DFT results

[HSE06@PBE] rock-salt BaSe [Fm-3m], (110) surface, 13.9 Å film: electron affinity = 1.93 eV [experiment: BaSe (cubic, Fm-3m): electron affinity = 0.95 eV (298 K)]